CaCu4Al2 (I4/mmm) was studied in r2SCAN, where its ρ × λ (worst axis) equals 16.3 ×10⁻¹⁶ Ω m².
GdYPt2Ga4 (Amm2) was studied in r2SCAN, where its ρ × λ (worst axis) equals 22.2 ×10⁻¹⁶ Ω m².
Within r2SCAN, HfNi6Al6 (Immm) is found to have a ρ × λ (worst axis) of 26.0 ×10⁻¹⁶ Ω m² and a current spin polarization of -2 %.
Within r2SCAN, NbRh3Zn2 (Cmmm) is found to have a ρ × λ (worst axis) of 46.9 ×10⁻¹⁶ Ω m².
Sc2Mg6Zr (P6/mmm) was studied in r2SCAN, where its ρ × λ (worst axis) equals 21.1 ×10⁻¹⁶ Ω m².
Within r2SCAN, Zr4FeRh (I422) is found to have a ρ × λ (worst axis) of 17.0 ×10⁻¹⁶ Ω m² and a current spin polarization of 13 %.
Within r2SCAN, Hg2Tl7 (P-3m1) is found to have a ρ × λ (worst axis) of 16.2 ×10⁻¹⁶ Ω m².
Y3Zr4 (P63/m) was studied in r2SCAN, where its ρ × λ (worst axis) equals 23.3 ×10⁻¹⁶ Ω m².